{"compound": "copper nickel oxide CuNi2O4", "space_group": "Fd-3m, No. 227", "method": "PBEsol", "N(E) within ~0.4 eV of EF [states/eV per atom]": 0.552, "spin polarization near EF [%]": 43.25, "largest on-site spin moment [Bohr magnetons]": 0.307}
{"compound": "cadmium mercury telluride Cd3HgTe4", "space_group": "Cm, No. 8", "method": "PBEsol", "cell parameter a [Å]": 17.05, "cell parameter along the b axis [Å]": 4.601, "cell length c [Å]": 7.953, "calculated density [g cm⁻³]": 6.311, "mean distance to the closest neighbouring atom [Å]": 2.816, "β angle of the conventional unit cell [°]": 117.8}